Computed values

r2SCAN meta-GGA gives monoclinic La2Pt5Ge (No. 8) a principal component of the electric field gradient at the germanium site of 6.10 ×10²¹ V/m², an asymmetry parameter of the electric field gradient at Ge of 0.91, an abs(C_Q) for Ge of 28.9 MHz and a highest NQR transition frequency for Ge of 4.48 MHz.
r2SCAN meta-GGA predicts that orthorhombic MgFeGe2 (No. 63) has a principal component of the electric field gradient at the magnesium site of -2.05 ×10²¹ V/m², an asymmetry parameter of the electric field gradient at Mg of 0.68, an abs(C_Q) for Mg of 9.84 MHz, a highest NQR transition frequency for Mg of 2.75 MHz, a principal component of the electric field gradient at the iron site of 4.82 ×10²¹ V/m² and an asymmetry parameter of the electric field gradient at Fe of 0.02.
r2SCAN meta-GGA predicts that Ca2Ag3Sn (Fmmm) has a principal component of the electric field gradient at the tin site of 13.8 ×10²¹ V/m² and an asymmetry parameter of the electric field gradient at Sn of 0.05.
r2SCAN meta-GGA gives hexagonal Am(CO3)F (No. 189) a principal component of the electric field gradient at the carbon site of 3.15 ×10²¹ V/m² and an asymmetry parameter of the electric field gradient at C of 0.03.
r2SCAN meta-GGA predicts that orthorhombic SrGdCuSe2S (No. 63) has a principal component of the electric field gradient at the selenium site of 9.53 ×10²¹ V/m², an asymmetry parameter of the electric field gradient at Se of 0.22, a principal component of the electric field gradient at the sulfur site of 5.13 ×10²¹ V/m², an asymmetry parameter of the electric field gradient at S of 0.71, an abs(C_Q) for S of 8.60 MHz and a highest NQR transition frequency for S of 4.65 MHz.
r2SCAN+rVV10 gives orthorhombic Cs2RbAgBr5 (No. 36) a principal component of the electric field gradient at the rubidium site of -4.46 ×10²¹ V/m², an asymmetry parameter of the electric field gradient at Rb of 0.94, an abs(C_Q) for Rb of 14.4 MHz, a highest NQR transition frequency for Rb of 8.18 MHz, a principal component of the electric field gradient at the silver site of 8.37 ×10²¹ V/m² and an asymmetry parameter of the electric field gradient at Ag of 0.64.
r2SCAN+rVV10 predicts that triclinic C32H22Cd2N6O14 (No. 2) has a principal component of the electric field gradient at the cadmium site of -4.57 ×10²¹ V/m² and an asymmetry parameter of the electric field gradient at Cd of 0.73.
r2SCAN meta-GGA gives hexagonal ScNi6Si6 (No. 191) a principal component of the electric field gradient at the scandium site of -2.21 ×10²¹ V/m², an asymmetry parameter of the electric field gradient at Sc of 0.00, an abs(C_Q) for Sc of 11.7 MHz, a highest NQR transition frequency for Sc of 2.52 MHz, a principal component of the electric field gradient at the nickel site of -2.43 ×10²¹ V/m² and an asymmetry parameter of the electric field gradient at Ni of 0.39.
r2SCAN meta-GGA gives hexagonal CaAgAs (No. 186) a principal component of the electric field gradient at the calcium site of 0.36 ×10²¹ V/m², an asymmetry parameter of the electric field gradient at Ca of 0.00, an abs(C_Q) for Ca of 0.351 MHz, a highest NQR transition frequency for Ca of 0.075 MHz, a principal component of the electric field gradient at the silver site of 14.8 ×10²¹ V/m² and an asymmetry parameter of the electric field gradient at Ag of 0.00.
r2SCAN meta-GGA gives BaNiZn3 (Pm-3m) a principal component of the electric field gradient at the barium site of 0.00 ×10²¹ V/m², a principal component of the electric field gradient at the nickel site of 0.00 ×10²¹ V/m², a principal component of the electric field gradient at the zinc site of -12.0 ×10²¹ V/m², an asymmetry parameter of the electric field gradient at Zn of 0.00, an abs(C_Q) for Zn of 35.4 MHz and a highest NQR transition frequency for Zn of 10.6 MHz.
r2SCAN+rVV10 predicts that monoclinic Pb2MgO2Cl2 (No. 12) has a principal component of the electric field gradient at the lead site of -34.0 ×10²¹ V/m², an asymmetry parameter of the electric field gradient at Pb of 0.88, a principal component of the electric field gradient at the magnesium site of -4.65 ×10²¹ V/m², an asymmetry parameter of the electric field gradient at Mg of 0.01, an abs(C_Q) for Mg of 22.4 MHz and a highest NQR transition frequency for Mg of 6.72 MHz.
r2SCAN meta-GGA predicts that orthorhombic MgZn2Ga3 (No. 65) has a principal component of the electric field gradient at the magnesium site of -0.01 ×10²¹ V/m².
r2SCAN+rVV10 gives monoclinic CaLa2In3Te6 (No. 12) a principal component of the electric field gradient at the calcium site of -0.17 ×10²¹ V/m², an asymmetry parameter of the electric field gradient at Ca of 0.40, an abs(C_Q) for Ca of 0.163 MHz, a highest NQR transition frequency for Ca of 0.034 MHz, a principal component of the electric field gradient at the lanthanum site of 0.47 ×10²¹ V/m² and an asymmetry parameter of the electric field gradient at La of 0.89.
r2SCAN+U gives monoclinic ErCu(TeO3)2Cl (No. 14) a principal component of the electric field gradient at the copper site of -14.1 ×10²¹ V/m², an asymmetry parameter of the electric field gradient at Cu of 0.14, an abs(C_Q) for Cu of 74.8 MHz, a highest NQR transition frequency for Cu of 37.5 MHz, a principal component of the electric field gradient at the chlorine site of 2.71 ×10²¹ V/m² and an asymmetry parameter of the electric field gradient at Cl of 0.95.
r2SCAN meta-GGA predicts that monoclinic Pd2Au3In2 (No. 12) has a principal component of the electric field gradient at the palladium site of 3.41 ×10²¹ V/m², an asymmetry parameter of the electric field gradient at Pd of 0.14, an abs(C_Q) for Pd of 54.4 MHz, a highest NQR transition frequency for Pd of 16.3 MHz, a principal component of the electric field gradient at the indium site of -4.06 ×10²¹ V/m² and an asymmetry parameter of the electric field gradient at In of 0.84.
r2SCAN meta-GGA gives monoclinic V8Cr2Mn (No. 12) a principal component of the electric field gradient at the chromium site of 0.36 ×10²¹ V/m², an asymmetry parameter of the electric field gradient at Cr of 0.14, an abs(C_Q) for Cr of 1.30 MHz, a highest NQR transition frequency for Cr of 0.652 MHz, a principal component of the electric field gradient at the manganese site of -0.51 ×10²¹ V/m² and an asymmetry parameter of the electric field gradient at Mn of 0.51.
r2SCAN meta-GGA gives monoclinic V3PtN (No. 12) a principal component of the electric field gradient at the nitrogen site of -0.13 ×10²¹ V/m², an asymmetry parameter of the electric field gradient at N of 0.54, an abs(C_Q) for N of 0.063 MHz and a highest NQR transition frequency for N of 0.056 MHz.
r2SCAN meta-GGA predicts that rhombohedral DyZnPO (No. 166) has a principal component of the electric field gradient at the oxygen site of -1.85 ×10²¹ V/m², an asymmetry parameter of the electric field gradient at O of 0.00, an abs(C_Q) for O of 1.14 MHz and a highest NQR transition frequency for O of 0.343 MHz.
r2SCAN+rVV10 gives rhombohedral K3TaTeSe3 (No. 160) a principal component of the electric field gradient at the potassium site of -1.84 ×10²¹ V/m², an asymmetry parameter of the electric field gradient at K of 0.31, an abs(C_Q) for K of 2.69 MHz, a highest NQR transition frequency for K of 1.36 MHz, a principal component of the electric field gradient at the tantalum site of 3.26 ×10²¹ V/m² and an asymmetry parameter of the electric field gradient at Ta of 0.00.
r2SCAN meta-GGA predicts that orthorhombic Hf2C (No. 62) has a principal component of the electric field gradient at the carbon site of 0.48 ×10²¹ V/m² and an asymmetry parameter of the electric field gradient at C of 0.22.
r2SCAN+rVV10 gives orthorhombic Ba2MnTeSe2 (No. 62) a principal component of the electric field gradient at the manganese site of -1.85 ×10²¹ V/m², an asymmetry parameter of the electric field gradient at Mn of 0.18, an abs(C_Q) for Mn of 14.8 MHz, a highest NQR transition frequency for Mn of 4.40 MHz, a principal component of the electric field gradient at the tellurium site of -12.9 ×10²¹ V/m² and an asymmetry parameter of the electric field gradient at Te of 0.71.
r2SCAN meta-GGA gives hexagonal VCrIr6 (No. 187) a principal component of the electric field gradient at the vanadium site of -1.50 ×10²¹ V/m², an asymmetry parameter of the electric field gradient at V of 0.00, an abs(C_Q) for V of 1.89 MHz, a highest NQR transition frequency for V of 0.405 MHz, a principal component of the electric field gradient at the chromium site of -0.82 ×10²¹ V/m² and an asymmetry parameter of the electric field gradient at Cr of 0.00.
r2SCAN meta-GGA gives TiV2Pd8 (C2/m) a principal component of the electric field gradient at the titanium site of 1.18 ×10²¹ V/m², an asymmetry parameter of the electric field gradient at Ti of 0.89, an abs(C_Q) for Ti of 7.03 MHz, a highest NQR transition frequency for Ti of 1.38 MHz, a principal component of the electric field gradient at the vanadium site of 0.93 ×10²¹ V/m² and an asymmetry parameter of the electric field gradient at V of 0.74.
r2SCAN+U gives triclinic FeCrF5 (No. 2) a principal component of the electric field gradient at the iron site of 11.2 ×10²¹ V/m² and an asymmetry parameter of the electric field gradient at Fe of 0.61.
r2SCAN+U gives monoclinic Zn3Ni2Mn4O12 (No. 15) a principal component of the electric field gradient at the nickel site of 3.07 ×10²¹ V/m², an asymmetry parameter of the electric field gradient at Ni of 0.50, an abs(C_Q) for Ni of 12.0 MHz and a highest NQR transition frequency for Ni of 6.25 MHz.
r2SCAN meta-GGA gives tetragonal Pd17In4Se4 (No. 87) a principal component of the electric field gradient at the indium site of 3.59 ×10²¹ V/m², an asymmetry parameter of the electric field gradient at In of 0.72, an abs(C_Q) for In of 67.0 MHz, a highest NQR transition frequency for In of 10.7 MHz, a principal component of the electric field gradient at the selenium site of -11.3 ×10²¹ V/m² and an asymmetry parameter of the electric field gradient at Se of 0.06.
r2SCAN meta-GGA predicts that tetragonal Ca2Cu4GeP3 (No. 115) has a principal component of the electric field gradient at the calcium site of 1.11 ×10²¹ V/m², an asymmetry parameter of the electric field gradient at Ca of 0.43, an abs(C_Q) for Ca of 1.09 MHz, a highest NQR transition frequency for Ca of 0.230 MHz, a principal component of the electric field gradient at the germanium site of -18.6 ×10²¹ V/m² and an asymmetry parameter of the electric field gradient at Ge of 0.00.
r2SCAN meta-GGA predicts that monoclinic SrCuGaF6 (No. 5) has a principal component of the electric field gradient at the strontium site of -1.54 ×10²¹ V/m², an asymmetry parameter of the electric field gradient at Sr of 0.46, an abs(C_Q) for Sr of 11.4 MHz, a highest NQR transition frequency for Sr of 1.86 MHz, a principal component of the electric field gradient at the copper site of -4.27 ×10²¹ V/m² and an asymmetry parameter of the electric field gradient at Cu of 0.48.
r2SCAN meta-GGA gives hexagonal ScRh3Ge2 (No. 194) a principal component of the electric field gradient at the scandium site of -1.33 ×10²¹ V/m², an asymmetry parameter of the electric field gradient at Sc of 0.00, an abs(C_Q) for Sc of 7.05 MHz, a highest NQR transition frequency for Sc of 1.51 MHz, a principal component of the electric field gradient at the germanium site of 8.07 ×10²¹ V/m² and an asymmetry parameter of the electric field gradient at Ge of 0.00.
r2SCAN meta-GGA predicts that tetragonal La2MnPd3Sb4 (No. 115) has a principal component of the electric field gradient at the lanthanum site of 3.73 ×10²¹ V/m², an asymmetry parameter of the electric field gradient at La of 0.13, an abs(C_Q) for La of 18.6 MHz, a highest NQR transition frequency for La of 3.97 MHz, a principal component of the electric field gradient at the manganese site of -1.12 ×10²¹ V/m² and an asymmetry parameter of the electric field gradient at Mn of 0.00.
r2SCAN meta-GGA predicts that monoclinic RbK3Cd2Sn2 (No. 6) has a principal component of the electric field gradient at the rubidium site of -2.49 ×10²¹ V/m², an asymmetry parameter of the electric field gradient at Rb of 0.43, an abs(C_Q) for Rb of 8.05 MHz, a highest NQR transition frequency for Rb of 4.15 MHz, a principal component of the electric field gradient at the cadmium site of -24.5 ×10²¹ V/m² and an asymmetry parameter of the electric field gradient at Cd of 0.19.
r2SCAN meta-GGA gives tetragonal K3Mg2F7 (No. 139) a principal component of the electric field gradient at the magnesium site of -0.124 ×10²¹ V/m², an asymmetry parameter of the electric field gradient at Mg of 0.00, an abs(C_Q) for Mg of 0.594 MHz and a highest NQR transition frequency for Mg of 0.178 MHz.